wurtzite gallium(III) nitride, cobalt substituting for gallium, charge -1, spin 3/2, about C3v symmetry, nucleus: Ga with 4 N at 1.91 to 1.97 Å, 3.17 Å from the atom with the most spin, mean of 3 alike by HSE06 hybrid DFT (remark: the isotropic part lacks core polarization) → principal ⁶⁹Ga hyperfine value (smallest in size) 2.17 MHz, principal ⁶⁹Ga hyperfine value (middle in size) 3.09 MHz, principal ⁶⁹Ga hyperfine value (largest in size) 4.49 MHz
β-Ga2O3 [C2/m], Na on Ga's site, charge -1, spin 1/2, on the Ga site with 6 O at a mean 2.00 Å, about C1 symmetry, nucleus: Ga with 4 O at 1.81 to 1.90 Å, 1.9 Å from the atom with the most spin by HSE06 hybrid DFT (remark: the isotropic part lacks core polarization) → principal ⁶⁹Ga hyperfine value (smallest in size) -76.7 MHz, principal ⁶⁹Ga hyperfine value (middle in size) -80.2 MHz, principal ⁶⁹Ga hyperfine value (largest in size) -84.0 MHz
indium gallium zinc oxide [P2/m], oxygen self-interstitial next to silicon substituting for gallium, Ga and Zn ordered in rows, charge 0, spin 1/2, about C1 symmetry, nucleus: Ga with 5 O at 1.83 to 2.16 Å, 3.46 Å from the atom with the most spin by HSE06 hybrid DFT (remark: this charge is never the stable one; the isotropic part lacks core polarization) → principal ⁶⁹Ga hyperfine value (smallest in size) -39.4 MHz, principal ⁶⁹Ga hyperfine value (middle in size) -47.6 MHz, principal ⁶⁹Ga hyperfine value (largest in size) -48.5 MHz